Calculated properties

| Formula | System | Theory | Remark | Result |
|---|---|---|---|---|
| amorphous HfO2 with 6.7 OH per nm² | reaction [C6H6N]* + InMe3 → Me* + [C6H6N]InMe2 (InMe3 = trimethylindium) at a full inhibitor layer of aniline (bound by aniline + OH* → C6H6N* + H2O; 4.2 per nm²), 1.19 nm² cell | optB88-vdW//r²SCAN+rVV10 | not checked against measurements; one patch of a glass that a learned potential made | apparent activation energy relative to the separated reactants 0.99 eV; activation energy E$_{a}$ referenced to the adsorbed state 1.73 eV; adsorbed-product state energy with respect to the isolated reactants -0.21 eV; reaction energy from the separated reactants to the separated products 0.91 eV |
| bare W(110) slab | reaction MoO2(acac)2 → MoO(acac)2* + O* (MoO2(acac)2 = bis(acetylacetonato)dioxomolybdenum) at a full inhibitor layer of butanethiol (bound by BuSH → C4H9S* + ½ H2; 6.1 per nm²), less one molecule per cell,, A = 1.48 nm² per cell | optB88-vdW//r²SCAN+rVV10 | not checked against measurements; the inhibitors move aside, over an unknown barrier; the reference layer relaxed to a lower form; the top may be a constrained point on the way into the layer | apparent activation energy relative to the separated reactants 2.28 eV; TS energy on the inhibited surface relative to that on the uninhibited surface, each at its best site 7.74 eV |